{"formula": "fcc Pb(111) grown on zircon-type YVO4(100)", "xc": "r2SCAN+rVV10", "minimum interfacial distance [Å]": 2.86, "potential step due to the interface dipole [eV]": -0.869}
{"formula": "Im-3m Na(110) on P2/c YTaO4(001)", "xc": "r2SCAN+rVV10", "minimum interfacial distance [Å]": 2.25, "potential step due to the interface dipole [eV]": -0.417}